First-principles data

Formula, Case, Functional, Remark, Formation enthalpy [eV]
fluorite-type Cl2Sr, "neutral Sr vacancy (V_Sr), supercell size: 24 atoms, chemical potential limit: Sr-rich", GGA-PBEsol, doubtful, 10.05